{"compound": "hexagonal vanadium gold copper carbide V₄AuCuC₂", "space_group": "P-6m2, hexagonal", "system": "neutral vacant vanadium site (Va_V) (site 1 of 2), 32 atoms per supercell, pure elements as reference", "method": "HSE", "remark": "doubtful: it includes the strain energy of another functional's geometry", "formation energy [eV]": 3.56}
{"compound": "orthorhombic indium aluminum arsenide In₃AlAs₄", "space_group": "Amm2, orthorhombic", "system": "neutral vacant As site (Va_As) (next to 2 Al and 2 In), 32 atoms/cell", "method": "HSE", "calculated max. energy gap near EF [eV]": 0.514, "calculated gap between the highest occupied and lowest unoccupied levels [eV]": 0.036, "total spin magnetic moment of the cell [μ_B]": 1, "maximum spin magnetic moment on a single atom [μ_B]": 0.076}
{"compound": "4Hb-TaS2", "space_group": "P63/mmc", "system": "Cd substituting for Ta (site 2 of 2), 1 in 12", "method": "rVV10", "energy of substitution [eV]": 3.48}
{"compound": "monoclinic cadmium mercury zinc telluride CdHg₂Zn₃Te₆", "space_group": "Pm, monoclinic", "system": "neutral antisite Cd on the Hg sublattice (Cd_Hg) (site 1 of 2), 24 atoms per supercell, pure elements as reference", "method": "GGA-PBEsol", "formation energy [eV]": -0.47}
{"compound": "cubic Cr-Ru-Ir-Ga compound CrRuIrGa", "space_group": "F-43m, cubic", "method": "DFT-LDA", "remark": "not the ground state", "calculated band gap [eV]": 0.00}
{"compound": "hexagonal BaTiO3", "space_group": "P63/mmc", "system": "H substituting for O (site 1 of 2), 1 in 18", "method": "optPBE-vdW", "remark": "doubtful", "total spin magnetic moment of the cell [μ_B]": 0.366, "maximum spin magnetic moment on a single atom [μ_B]": 0.093}
{"compound": "W-Ir-Co compound WIr₃Co₂", "system": "(110) thin film, ≈8-Å-thick layer with the outermost Co substituted by Ni, indices in the ordered crystal's lattice basis", "method": "HSE", "remark": "doubtful", "electron work function [eV]": 4.78}
{"compound": "Nb4AlC2As", "space_group": "P-6m2", "method": "SevenNet-0 (machine-learned potential)", "bulk modulus B [GPa]": 171}
{"compound": "tetragonal Bi₂CuO₄ (copper bismuth oxide)", "space_group": "I4/mmm, tetragonal", "system": "(100)-oriented surface, 7.8 Å thick film", "method": "GGA-PBEsol", "surface energy γ [J m-2]": 0.67}
{"compound": "Cs2AgAuF6", "space_group": "I4/mmm", "method": "r²SCAN+D3(BJ)", "hole effective mass (harmonic mean over directions) [mₑ]": 1.411}
{"compound": "orthorhombic scandium phosphide Sc₃P₂", "space_group": "Pnma, orthorhombic", "system": "As replacing P (As_P) (8-fold site), 6.25% As doping", "method": "r²SCAN+D3(BJ)+SOC", "DOS within ~0.4 eV of EF [states/eV per atom]": 0.679}
{"compound": "monoclinic gallium scandium nitride Ga₅ScN₆", "space_group": "C2/m, monoclinic", "method": "r²SCAN", "me* [mₑ]": 0.38}
{"compound": "orthorhombic Sr₄SeTe₃", "space_group": "Cmmm, orthorhombic", "method": "AM05", "hole effective mass (harmonic mean over directions) [mₑ]": 0.348, "polycrystalline shear modulus in the Voigt-Reuss-Hill approximation [GPa]": 23.17, "Young's modulus E in the Hill approximation [GPa]": 57.52, "frequency of the highest optical mode at Γ in the computed cell [1/cm]": 162.7, "Poisson's ratio (Voigt–Reuss–Hill average)": 0.241, "polycrystalline longitudinal sound velocity [km/s]": 3.759}
{"compound": "trigonal Pt-Zn-Cu compound Pt₇ZnCu", "space_group": "P312, trigonal", "method": "r²SCAN", "DOS within ~0.4 eV of EF [states/eV per atom]": 0.793, "polycrystalline shear modulus in the Voigt-Reuss-Hill approximation [GPa]": 77.65, "Young's modulus E in the Hill approximation [GPa]": 210.6, "mixing energy relative to Pt₇Cu₂ and Pt₇Zn₂ in the P-31m structure [meV atom⁻¹]": -13.90, "Poisson's ratio (Voigt–Reuss–Hill average)": 0.356, "polycrystalline longitudinal sound velocity [km/s]": 4.308}
{"compound": "Al2SbP", "space_group": "P-4m2", "method": "PET-MAD-S 1.6 (machine-learned potential)", "elastic Debye temperature θD [K]": 361.7}
{"compound": "hexagonal W-Rh compound WRh₃", "space_group": "P6₃/mmc, hexagonal", "system": "Cu replacing W (Cu_W), 1 out of 6", "method": "r²SCAN+SOC", "DOS within ~0.4 eV of EF [states/eV per atom]": 0.799}
{"compound": "orthorhombic Ta-Nb-Mo compound TaNb₂Mo₃", "space_group": "Amm2, orthorhombic", "method": "PET-OMAD-S (machine-learned potential)", "cell volume per atom [Å3/atom]": 16.3}
{"compound": "tetragonal La-Ir-Al-Sn compound La₂Ir₄AlSn₃", "space_group": "P-4m2, tetragonal", "system": "Cd replacing Al (Cd_Al), 1 out of 4", "method": "GGA-PBEsol", "energy of substitution [eV]": 1.16}
{"compound": "rhombohedral titanium gallium fluoride TiGaF₆", "space_group": "R-3, rhombohedral", "system": "neutral vacant Ti site (Va_Ti), 32 atoms/cell", "method": "r²SCAN", "total spin magnetic moment of the cell [μ_B]": 0.000, "maximum spin magnetic moment on a single atom [μ_B]": 0.000}
{"compound": "rhombohedral ZnCaSbH", "space_group": "R-3m, rhombohedral", "system": "(11-20)-oriented surface, 6.5 Å thick film", "method": "TM", "remark": "doubtful: it includes the strain energy of another functional's geometry", "surface energy γ [J m-2]": 0.63}
{"compound": "monoclinic CuScSSe", "space_group": "C2/m, monoclinic", "method": "HISS", "calculated smallest direct gap [eV]": 2.280, "hole effective mass (harmonic mean over directions) [mₑ]": 0.371}
{"compound": "tetragonal hafnium titanium vanadium nitride HfTi₂V₂N₅", "space_group": "I4/mmm, tetragonal", "system": "(110)-oriented surface, 8.5 Å thick film", "method": "r²SCAN+SOC", "electron work function [eV]": 2.78}
{"compound": "CrRu2Sn", "space_group": "R-3m", "system": "V substituting for Cr, 1 in 8", "method": "MGGAC", "spin polarization near the Fermi level [%]": 11.90, "total spin magnetic moment of the cell [μ_B]": 2.32, "maximum spin magnetic moment on a single atom [μ_B]": 2.839}
{"compound": "tetragonal Mo₄VGeSi₂", "space_group": "I4/mcm, tetragonal", "system": "(101)-oriented surface, 6.5 Å thick film", "method": "r²SCAN", "calculated band gap [eV]": 0.00}
{"compound": "orthorhombic NbZrO₄F", "space_group": "P222₁, orthorhombic", "system": "N replacing O (N_O) (next to 1 Nb), 1 out of 16", "method": "r²SCAN+D3(BJ)-ATM", "calculated max. energy gap near EF [eV]": 1.507, "calculated gap between the highest occupied and lowest unoccupied levels [eV]": 1.191}
{"compound": "hexagonal Sc-Ru-Pd-In compound Sc₃Ru₂PdIn₃", "space_group": "P-62m, hexagonal", "system": "(10-10)-oriented surface, 13.2 Å thick film", "method": "r²SCAN", "electron work function [eV]": 3.81}
{"compound": "orthorhombic lanthanum cobalt lead silicide LaCoPb₂Si", "space_group": "Fmm2, orthorhombic", "method": "GGA-PBEsol", "DOS within ~0.4 eV of EF [states/eV per atom]": 0.418, "polycrystalline shear modulus in the Voigt-Reuss-Hill approximation [GPa]": 39.97, "Young's modulus E in the Hill approximation [GPa]": 102.9, "Poisson's ratio (Voigt–Reuss–Hill average)": 0.287, "polycrystalline longitudinal sound velocity [km/s]": 3.747, "transverse acoustic velocity vT in polycrystalline form [km/s]": 2.047}
{"compound": "RhPt", "space_group": "I41/amd", "system": "(110) surface, 5.4 Å film", "method": "HSE12s", "electron work function [eV]": 5.27}
{"compound": "SrCuTaS4", "space_group": "P21/m", "method": "HSE", "calculated max. energy gap near EF [eV]": 3.079, "calculated gap between the highest occupied and lowest unoccupied levels [eV]": 3.079}
{"compound": "hexagonal Zr-Ni-Zn compound Zr₂NiZn₃", "space_group": "P6₃/mmc, hexagonal", "method": "HSE", "DOS within ~0.4 eV of EF [states/eV per atom]": 0.570}
{"compound": "tetragonal Y-Hf-Co compound YHf₄Co₅", "space_group": "P4/mmm, tetragonal", "system": "(110)-oriented surface, 8.9 Å thick film", "method": "GGA-PBEsol", "electron work function [eV]": 3.85}
{"compound": "zirconium vanadium telluride ZrVTe₄", "system": "isolated sheet", "method": "GAM", "electron work function [eV]": 4.88}